Computed values

crystal; symmetry; system; functional; remark; result
cubic ScAl3; Pm-3m, No. 221; vacancy-assisted gallium migration, occupying the Al lattice site, associated with a missing Al atom; optB86b-vdW on r²SCAN geometries; the same calculation in r2SCAN missed its lab check; activation energy of diffusion at a fixed vacancy concentration 0.92 eV
β-ZrF4(100) with one added ZrF4 unit; -; reaction Zr* + 4 F* + H(Me2amd)(g) → ZrF3(Me2amd)(g) + HF(g) (Me2amd = N,N'-dimethylacetamidinate) at the added Zr atom (originally bonded to 6 F), 1.54 nm² cell; rev-vdW-DF2//r²SCAN+rVV10; r2SCAN+rVV10 missed its lab check on which materials etch; overall ΔE per removed atom 1.68 eV
amorphous InGaZnO4 (cooled at 270 K/ps); -; "O atom (bonded to 3 In; 3.74 Å from the defect) at an O vacancy holding one H (charge -1; as H on metal; the missing O was bonded to 2 In and 1 Ga; nearest metals Zn at 1.5 Å, In at 1.9 Å, Zn at 2.1 Å, Zn at 2.6 Å and Ga at 3.0 Å)"; HSE06 on r²SCAN geometries; "such values missed their lab check; a learned potential made the glass; metals trap two of the electrons, and in HSE06 such forms are almost never as stable as charge +1; includes a lasting rearrangement of the glass"; C_Q(¹⁷O) 5.20 MHz
Ir(CH3C(O)CC(CH3)O)(acac)2 adsorbed on Ir(111) precovered with 15.5 Si per nm²; -; 1.61 nm² cell, acac: acetylacetonate; rev-vdW-DF2; an adsorbed state may be short-lived; "smallest bond length between Ir of the adsorbate and Si of the surface 2.19 Å; smallest bond length between C of the adsorbate and Si of the surface 1.89 Å; smallest bond length between O of the adsorbate and Si of the surface 1.70 Å; longest carbon-carbon bond length in the adsorbate 1.57 Å; maximum Ir-O bond length within the adsorbate 2.29 Å; maximum C-O bond length within the adsorbate 1.48 Å"
bond scission of adsorbed CH3OH that gives CH3* and OH* on the Al-terminated (110) surface of Al3Ta; -; -; harmonic transition-state theory on RPBE//rev-vdW-DF2; "a structure isn't fully relaxed; the program warned about an electronic state"; "log10 of the forward rate constant in s⁻¹ at 200 °C 5.1; log10 of the forward rate constant in s⁻¹ at 300 °C 6.7; log10 of the forward rate constant in s⁻¹ at 400 °C 7.8; log10 of the site-normalized backward rate constant in s⁻¹ at unit coverages, 300 °C -8.1; log10 of the reactive sticking probability at 300 °C -7.3"
Mn substituting for Al at the (211) twin boundary in θ-CuAl2; -; 2.71 solute atoms per nm²; PBEsol + Landauer transport; "the same calculation in r2SCAN missed its lab check on pure metals' clean boundaries; may include another fault beside the boundary; what a magnetic solute adds depends strongly on the functional; may not be converged"; "spin-up specific resistance 2.38 fΩ m²; RA of the spin-down channel alone 2.05 fΩ m²"
initially clean w-ZnO(10-10) after exchanging 3.0 O per nm² for 2 Cl each; -; A = 1.34 nm² per surface cell; RPBE//r²SCAN+rVV10; a rebuilt layer, which a real surface needn't reach; ΔE_vac vs. the unmodified surface (referenced to the potential deep in the slab) 0.50 eV
TaN(001)–amorphous SiO2–TaN(001) junction with O added at an areal density of 4.0 nm⁻²; -; mean line of the regular Si atoms 3 to 5.5 Å from the metal in the amorphous SiO2 in a stack; PBEsol on r²SCAN geometries; "one small model of the interface; the frozen core made Si's shifts 12% too large in test molecules"; σ(ΔE_B) over atoms for Si 2p (initial state) 0.21 eV
amorphous oxide with a metal composition of In:Ga:Zn = 10:1:1; -; "O atom (bonded to 2 In and 1 Ga; 3.17 Å from the defect) at an O vacancy (charge 0; the missing O was bonded to 3 In; nearest metals In at 1.3 Å, In at 1.9 Å, In at 2.5 Å, In at 3.6 Å and In at 3.6 Å)"; r2SCAN; "such values missed their lab check; a learned potential made the glass; includes a lasting rearrangement of the glass"; "C_Q(¹⁷O) 5.43 MHz; asymmetry parameter η of the electric field gradient tensor 0.86"
a-Si3N4 with 4.3 NH2/nm² and 4.3 NH/nm²; -; "reaction N-[C4H8O]* + Ru(EtCp)(dmpd) → N-Ru(EtCp)* + [C4H8O]dmpd* (Ru(EtCp)(dmpd) = (2,4-dimethylpentadienyl)(ethylcyclopentadienyl)ruthenium) at a full inhibitor layer of butanal (bound by butanal → C4H8O*; 0.9 per nm²), slab cell with a surface area of 1.16 nm²"; HSE06-D3(BJ)//r²SCAN+rVV10; "not checked against measurements; from a constrained structure, not a true saddle; its edge-sharing tetrahedra may be unusually reactive; one patch of a glass that a learned potential made; the slab has a lower form"; ΔE‡ relative to the separated reactants 5.71 eV
CH3CCH3 adsorbate on γ-phase TiAl(110) with Al termination; -; -; optB88-vdW//rev-vdW-DF2; the same calculation in rev-vdW-DF2 missed its lab check; formation energy w.r.t. CH4(g) + H2(g) 2.43 eV
amorphous oxide with a metal composition of In:Ga:Zn = 1:2:1; -; "O atom (bonded to 1 In, 2 Ga and 1 Zn; 2.88 Å from the defect) at an O vacancy holding one H (charge +1; as H on metal; the missing O was bonded to 1 In, 2 Ga and 1 Zn; nearest metals Ga at 1.8 Å, Ga at 2.1 Å, In at 2.2 Å, Zn at 2.4 Å and Zn at 3.6 Å)"; r2SCAN; "such values missed their lab check; a learned potential made the glass"; "C_Q(¹⁷O) 2.12 MHz; asymmetry parameter η of the electric field gradient tensor 0.45"
the reaction CCHCHCHCHC* → CCHCHCHCC* + H* on Si-terminated TiSi(210) (axes b < c < a); -; -; harmonic transition-state theory on r²SCAN+rVV10//rev-vdW-DF2; the same calculation in rev-vdW-DF2 missed its lab check on barriers; "log10 of the forward rate constant in s⁻¹ at 200 °C -0.2; log10 of the forward rate constant in s⁻¹ at 300 °C 2.2; log10 of the forward rate constant in s⁻¹ at 400 °C 3.9; log10 of the site-normalized backward rate constant in s⁻¹ at unit coverages, 300 °C 6.0"
a parallel bilayer of HfSe2 on GaSe with its upper layer shifted 7/12 of the cell's long diagonal from AbbA AbC stacking; -; sites lettered from the bottom, anions in capitals, strained to a common lattice, AbbA BcA is at 1/3; r²SCAN+rVV10; not checked against measurements; "energy measured from the AbbA BcA stacking sequence 17.50 meV per unit cell; vdW gap d_vdW (atomic plane to atomic plane) 3.324 Å; out-of-plane potential difference (top minus bottom, in vacuum) 3.7 mV"
perovskite-structured LaAlO3; -; (001) film, 0% epitaxial strain, P-1 structure; PBEsol; "not checked against measurements; its symmetry isn't settled"; "lowest non-acoustic phonon frequency at the gamma point (20-atom cell, LO-TO splitting omitted) 28 1/cm; highest optical phonon frequency at q = 0 (20-atom cell, no non-analytical correction) 753 1/cm"
a-GaZnO (Ga:Zn = 1:2); -; "Zn atom (neighbours O at 2.00, 2.00, 2.02 and 2.36 Å; nearest metal Zn at 2.73 Å; 2.25 Å from the defect) with the most spin in its sphere at an O vacancy (charge +1; the missing O was bonded to 4 Zn; nearest metals Zn at 1.8 Å, Zn at 2.2 Å, Zn at 2.2 Å, Zn at 2.5 Å and Zn at 3.3 Å)"; HSE06 on r²SCAN geometries; "a learned potential made the glass; it may ionize in a larger cell; this form is never the stable one in HSE06"; "local s spin magnetization inside the PAW sphere 0.049 electrons; l = 1 projected spin population in the atom's PAW augmentation sphere 0.026 electrons; d-orbital spin population in the atom's PAW sphere 0.011 electrons"